First-principles data

r2SCAN run on FeB-type ZrSi (001), film 10.6 angstroms in thickness finished: vacuum work function = 3.89 eV
PBE run on SrHfZn2 (110) [P4/mmm, #123], film 7.4 angstroms in thickness finished: vacuum work function = 3.16 eV
r2SCAN run on Ge2Al2S5 [P-3m1, #164], 2D form, thickness of 2 layers (remark: doubtful) finished: vacuum work function = 5.41 eV
PW91 run on Zr4TiC5 (100) [C2/m, #12], film 9.5 angstroms in thickness finished: vacuum work function = 2.95 eV
PBEsol run on ZrMoTe8 [P422], (100) surface, 12.9 Å film finished: vacuum work function = 4.79 eV
PBEsol run on PtRu2GaAl2 (100) [Cmmm, #65], film 4.2 angstroms in thickness finished: vacuum work function = 4.92 eV
PBEsol run on LiSc [P4/nmm], (100) surface, 8.0 Å film finished: vacuum work function = 3.01 eV
PBEsol run on Sc3In2N5 (100) [C2/m, #12], film 13.8 angstroms in thickness finished: vacuum work function = 5.12 eV
PBEsol run on Al4PAsSb2 [Cm], (010) surface, 6.2 Å film (remark: doubtful) finished: vacuum work function = 5.12 eV
r2SCAN run on HfZrNbTe6, 2D form finished: vacuum work function = 4.66 eV
PBEsol run on CrSn2, (0001) film, about 7 Å thick, with Mo for the outermost Cr finished: vacuum work function = 4.37 eV
PBEsol run on Ag2CuSn (010) [P21/m, #11], film 6.9 angstroms in thickness finished: vacuum work function = 4.55 eV
LDA run on MnS [Fm-3m], (110) surface, 8.5 Å film finished: vacuum work function = 4.58 eV
PBE run on C49 HfSi2 (001) [Cmcm, #63], film 5.5 angstroms in thickness finished: vacuum work function = 4.32 eV; vs measured: HfSi2 (Cmcm): work function = 4.51 eV (298 K)
PBEsol run on CSi3 [R3m], (11-20) surface, 8.3 Å film finished: vacuum work function = 4.69 eV
r2SCAN run on Co4Cu (001) [Immm, #71], film 18.2 angstroms in thickness finished: vacuum work function = 4.22 eV
r2SCAN run on MnCoPdNi [Pmm2], (110) surface, 6.3 Å film finished: vacuum work function = 4.64 eV
PBEsol run on FeNiB2 (010) [Pmn21, #31], film 10.4 angstroms in thickness (remark: doubtful) finished: vacuum work function = 4.54 eV
HSE06 run on BiSb3Te6, neutral Te-on-Sb antisite (site 1 of 3) in a sheet, 20-atom cell (remark: doubtful) finished: vacuum work function = 4.56 eV
PBEsol run on Ta2HfSi6 (001) [C222, #21], film 6.6 angstroms in thickness finished: vacuum work function = 4.19 eV
PBEsol run on GeSb2Te4 [R-3m], (10-11) surface, 11.0 Å film finished: vacuum work function = 4.37 eV
PBE run on FePt2Ni (110) [P4/mmm, #123], film 3.8 angstroms in thickness finished: vacuum work function = 5.15 eV
PBEsol run on Fe2S3 (0001) [R-3c, #167], film 6.9 angstroms in thickness (remark: doubtful) finished: vacuum work function = 4.85 eV
PBE run on AgCoAl (110) [I4mm, #107], film 6.1 angstroms in thickness finished: vacuum work function = 4.43 eV